Calculated properties

Formula; Symmetry; System; Functional; Remark; Defect formation energy [eV]
GeTi₃O₈; C2/m; neutral Ge-site vacancy, pure-element reservoirs, 48-atom supercell; SevenNet-l3i5 (machine-learned potential); -; 9.22
pyrochlore In₂Ge₂O₇; -; neutral O-site vacancy (4-fold site), pure-element reservoirs, 44-atom supercell; SevenNet-l3i5 (machine-learned potential); -; 4.35
LaNiSi; I4₁md; neutral Ni-site vacancy, pure-element reservoirs, 30-atom supercell; GGA-PBE; -; 1.42
wurtzite AlN; -; neutral Al-site vacancy, in-plane strain: +2.4% biaxial, plane: (0001), cell size: 48 atoms, μ_N at the N-rich limit; r²SCAN; doubtful: it includes the strain energy of another functional's geometry; 6.10
HfSSe; P6̄m2; neutral S-site vacancy, pure-element reservoirs, 24-atom supercell; PET-MAD-S 1.6 (machine-learned potential); doubtful: it includes the strain energy of another functional's geometry; 2.31
ZrTi₂O; Cmmm; neutral Zr-site vacancy (4-fold site), pure-element reservoirs, 32-atom supercell; WC; doubtful: it includes the strain energy of another functional's geometry; 3.68
ordered CdSe₀.₅Te₀.₅; P4̄m2; neutral Se-site vacancy, pure-element reservoirs, 32-atom supercell; LDA; doubtful: it includes the strain energy of another functional's geometry; 2.97
rucklidgeite (PbBi₂Te₄); -; neutral Pb-site vacancy, pure-element reservoirs, 28-atom supercell; rVV10; -; 1.99
Li₂CdPd; Fm3̄m; neutral Pd-site vacancy, pure-element reservoirs, 32-atom supercell; GGA-PBEsol; -; 1.16
SrCuSb; P6₃/mmc; neutral interstitial Cu, pure-element reservoirs, 24-atom supercell; GGA-PBEsol; -; 1.63
calcite-type InBO₃; -; neutral H interstitial, pure-element reservoirs, 40-atom supercell; GGA-PBEsol; doubtful: it includes the strain energy of another functional's geometry; 1.39
ordered W₀.₅Mo₀.₅Te₂; P6̄m2; neutral W-site vacancy, pure-element reservoirs, 24-atom supercell; rev-vdW-DF2; doubtful; 2.30
Hf₃TaSi₈; C222; neutral Hf-site vacancy (next to 2 Hf, 10 Si and 2 Ta), pure-element reservoirs, 24-atom supercell; GGA-PBE; -; 3.95
Au₃AgIn; P3m1; neutral Au-site vacancy (next to 3 Ag, 6 Au and 2 In), pure-element reservoirs, 30-atom supercell; LDA; -; 0.31
LiSrTiH₆; F4̄3m; neutral Ti-site vacancy, pure-element reservoirs, 36-atom supercell; GGA-PBE; doubtful: it includes the strain energy of another functional's geometry; 4.19
PbSnSe₂Te; R3m; neutral Pb-site vacancy, pure-element reservoirs, 35-atom supercell; PET-MAD-S 1.6 (machine-learned potential); doubtful: it includes the strain energy of another functional's geometry; 2.38